Formula	Space group	Case	Method	Computed band gap [eV]
Al3Hf2Mn4	No. 164	spins ferromagnetic	PBEsol	0.0